V_S–P_S vacancy–substitution complex, coplanar, in isolated monolayer 2H-WS₂
functional: r2SCAN+rVV10
remark: such values missed their lab check
(+1/0) defect level above the top of the valence band: -0.26 eV
donor ionization energy (+1/0): 2.24 eV
(+1/0) charge transition level relative to the vacuum level: -6.22 eV
acceptor ionization energy (0/−1): 0.63 eV
(0/−1) defect level below the bottom of the conduction band: 1.34 eV
(0/-1) charge transition level relative to the vacuum level: -5.32 eV

paratellurite (tellurium dioxide), Hᵢ center
functional: r2SCAN with HSE06 band edges
remark: the host's gap may be too narrow; the carriers probably lie mostly on the host's atoms; not checked against measurements
(+1/−1) defect level above the top of the valence band: 3.00 eV
(+1/−1) defect level below the bottom of the conduction band: 1.16 eV

sinoite (disilicon dinitride oxide), In(Si) center
functional: G0W0@r2SCAN + r2SCAN relaxation energies
remark: an unsure finite-size correction; the host's gap may be too narrow; not converged with the cell's size; not checked against measurements
(−1/−3) defect level above the top of the valence band: 6.44 eV

diamond-cubic Ge (Fd-3m), interstitial Mn, in its lowest form at each charge
functional: DD-r2SCAN
(+2/+1) defect level above the top of the valence band: 0.35 eV
pressure coefficient of the (+2/+1) transition level relative to the valence band maximum: -25 meV/GPa
shift per unit pressure of the (+2/+1) trap depth measured from the conduction band edge, EC − ET: 73 meV/GPa

silicon carbodiimide nitride (Aea2, no. 41), Cl(N) center, at the 8b Wyckoff position with 1 C nearest neighbours, average distance 1.21 Å
functional: r2SCAN with HSE06 band edges
remark: the host's gap may be too narrow
(+2/0) defect level above the top of the valence band: 0.46 eV
(+2/0) defect level below the bottom of the conduction band: 5.31 eV

m-zirconia, Be(Zr) center
functional: HSE06
remark: the host's gap may be too narrow
(+2/+1) defect level above the top of the valence band: 1.00 eV
(+2/+1) defect level below the bottom of the conduction band: 4.27 eV

hexagonal boron nitride, As(N) center
functional: r2SCAN+rVV10 with HSE06 band edges
remark: may be too deep; the host's gap may be too narrow
acceptor ionization energy (0/−1): 4.94 eV
(0/−1) defect level below the bottom of the conduction band: 0.57 eV

monoclinic HfO2 (P21/c), Br on O's site, on the 4e site with 3 Hf + 1 O neighbours at a mean 2.19 Å
functional: DD-RSH-CAM
remark: a lower state may be missing; this method missed its lab check
(+1/0) defect level above the top of the valence band: 5.97 eV
donor ionization energy (+1/0): 0.81 eV
acceptor ionization energy (0/−1): 6.34 eV
(0/−1) defect level below the bottom of the conduction band: 0.44 eV